First-principles data

Q: What does WC give for ZnMnF6 (R-3, rhombohedral)?
A: The largest single-site spin moment (m_max) is 2.657 μB.

Task: estimate the AM05 result for BaYZn2Ge2 (P-3m1, trigonal).
Answer: N(E) within ~0.2 eV of EF 0.621 states/eV per atom